Calculated properties

According to PBE, the neutral V_{O} defect (next to 1 W) in tungstic oxide (P4/nmm) (32-atom cell) (remark: doubtful) has a total spin magnetic moment of the cell of 0.444 μ_B and a highest spin magnetic moment among all atomic sites of 0.063 μ_B.
According to PET-OMat-S (machine-learned potential), Cu3Co2IrMoW (Pm) has a volume per atom of 12.9 Å^3/atom.
According to PBE, a neutral Si vacancy (next to 3 Mo, 5 Si and 2 W) in WMoSi4 (P21/m) (24-atom cell, from the pure elements) (remark: doubtful: it includes the strain energy of another functional's geometry) has an E_form of 2.78 eV.
According to PBEsol, GaAl2B5N8 (Pm) has an ε(0) of 9.4.
At the PBE level, the (010) AlGa2PAs2 surface (Imm2) (8.0 Å film) shows an average nearest-neighbor distance of 2.414 Å, an extent of the slab's atomic coordinates along the surface normal of 6.567 Å and a shortest interatomic distance d_min of 2.356 Å.
According to LAK, the neutral V_{Sn} defect in half-Heusler SnPdZr (24-atom cell, from the pure elements) (remark: doubtful: it includes the strain energy of another functional's geometry) has an E_form of 3.81 eV.
According to HSE06@PBE, the (11-20) ordered KPbP0.5Sb0.5 surface (P3m1) (6.7 Å film) has a valence band maximum below the vacuum level of 3.70 eV.
According to PBEsol+D3, ordered K0.25Na0.75H (Pm-3m) has a volume per atom of 15.8 Å^3/atom.